At the r2SCAN level, Sc<sub>4</sub>Co<sub>2</sub>RuSn (#166) shows a d ln μ/d ln V of the magnetic moment μ of 1.01 and a modulus of hydrostatic compression of 99.6 GPa.
At the r2SCAN level, VCr<sub>2</sub>C<sub>2</sub> (#63) shows a d ln μ/d ln V of the magnetic moment μ of 2.92 and a modulus of hydrostatic compression of 194 GPa.
According to r2SCAN, YCo2Al3 (P6/mmm) has a d ln μ/d ln V of the magnetic moment μ of 3.33 and a modulus of hydrostatic compression of 115 GPa.
According to r2SCAN, Y2Ti2Ge2C (I4/mmm) has a d ln μ/d ln V of the magnetic moment μ of 0.78 and a modulus of hydrostatic compression of 107 GPa.
According to r2SCAN, Sc<sub>5</sub>MgIn<sub>2</sub> (#38) has a d ln μ/d ln V of the magnetic moment μ of 0.20 and a modulus of hydrostatic compression of 64.3 GPa.
According to r²SCAN+U, HgV<sub>4</sub>O<sub>10</sub> (#12) has a d ln μ/d ln V of the magnetic moment μ of 0.19 and a modulus of hydrostatic compression of 49.9 GPa.
According to r2SCAN, SrZn<sub>2</sub>F<sub>7</sub> (#65) has a d ln μ/d ln V of the magnetic moment μ of 0.08 and a modulus of hydrostatic compression of 83.2 GPa.
According to r2SCAN, Y<sub>5</sub>In<sub>3</sub>S (#193) has a d ln μ/d ln V of the magnetic moment μ of 2.35 and a modulus of hydrostatic compression of 62.5 GPa.
According to r2SCAN, SrCo<sub>2</sub>Ga<sub>2</sub> (#139) has a d ln μ/d ln V of the magnetic moment μ of 1.47 and a modulus of hydrostatic compression of 54.1 GPa.
According to r2SCAN, EuAuAs (#194) has a d ln μ/d ln V of the magnetic moment μ of 0.03 and a modulus of hydrostatic compression of 62.4 GPa.
According to r2SCAN, SrFeIrP<sub>2</sub> (#119) has a d ln μ/d ln V of the magnetic moment μ of 1.69 and a modulus of hydrostatic compression of 77.8 GPa.
At the r2SCAN level, TaFe<sub>5</sub>Pt<sub>6</sub> (#65) shows a d ln μ/d ln V of the magnetic moment μ of 0.50 and a modulus of hydrostatic compression of 224 GPa.
According to r²SCAN+U, Co<sub>5</sub>O<sub>8</sub> (#5) has a d ln μ/d ln V of the magnetic moment μ of 1.00 and a modulus of hydrostatic compression of 167 GPa.
According to r2SCAN, Mn<sub>2</sub>PdAu<sub>3</sub> (#65) has a d ln μ/d ln V of the magnetic moment μ of 0.31 and a modulus of hydrostatic compression of 135 GPa.
According to r2SCAN, Y<sub>2</sub>FeCuC (#123) has a d ln μ/d ln V of the magnetic moment μ of 1.30 and a modulus of hydrostatic compression of 98.6 GPa.
At the r2SCAN level, MnPd6Al (P4/mmm) shows a d ln μ/d ln V of the magnetic moment μ of 0.37 and a modulus of hydrostatic compression of 171 GPa.
At the r2SCAN level, Ba2AuN2 (C2/c) shows a d ln μ/d ln V of the magnetic moment μ of 2.29 and a modulus of hydrostatic compression of 36.2 GPa.
According to r2SCAN, GdCo<sub>2</sub>Si<sub>2</sub> (#139) has a d ln μ/d ln V of the magnetic moment μ of -0.05 and a modulus of hydrostatic compression of 151 GPa.
According to r2SCAN, Ni<sub>7</sub>Pt<sub>2</sub>Cu (#2) has a d ln μ/d ln V of the magnetic moment μ of 1.00 and a modulus of hydrostatic compression of 197 GPa.
According to r2SCAN, MnCu<sub>2</sub>Zn (#225) has a d ln μ/d ln V of the magnetic moment μ of 0.43 and a modulus of hydrostatic compression of 123 GPa.
According to r2SCAN, Ca2CoRu3Ge4 (P-4m2) has a d ln μ/d ln V of the magnetic moment μ of 9.41 and a modulus of hydrostatic compression of 107 GPa.
At the r2SCAN level, BiZrIrO6 (P-31c) shows a d ln μ/d ln V of the magnetic moment μ of 0.11 and a modulus of hydrostatic compression of 134 GPa.
At the r2SCAN level, ScZrInGa (P4mm) shows a d ln μ/d ln V of the magnetic moment μ of 1.69 and a modulus of hydrostatic compression of 89.1 GPa.
At the r2SCAN level, Sc<sub>4</sub>As<sub>3</sub> (#220) shows a d ln μ/d ln V of the magnetic moment μ of 2.26 and a modulus of hydrostatic compression of 89.8 GPa.